Computed values

Calculations on a single chromium adatom at the B-type step edge, with its triangular microfacet, on iridium (111) with transition-state theory on PBEsol with r²SCAN+rVV10's prefactor (remark: the same calculation in r2SCAN+rVV10 missed its lab check on barriers; the prefactor is assumed, and may be tenfold off) yield a step-down rate per path via exchange with a step-edge atom at 25 °C of 9.1 s⁻¹, a step-down rate per path via exchange with a step-edge atom at 100 °C of 1800 s⁻¹, a step-down rate per path via exchange with a step-edge atom at 250 °C of 740000 s⁻¹ and a step-down rate per path via exchange with a step-edge atom at 400 °C of 2.1e+07 s⁻¹.

Calculations on an O atom (bonded to 1 Ga and 3 Zn; 2.82 Å from the defect) at an O vacancy holding two H (charge 0; as two H on metals; the missing O was bonded to 2 Ga and 1 Zn; nearest metals Ga at 1.8 Å, Zn at 2.0 Å, Zn at 3.0 Å, Zn at 3.1 Å and Ga at 3.2 Å) in amorphous gallium-zinc oxide (1:1 Ga:Zn) with LAK on r²SCAN geometries (remark: such values missed their lab check; a learned potential made the glass; includes a lasting rearrangement of the glass) yield a nuclear quadrupole coupling constant C_Q of ¹⁷O of -2.62 MHz.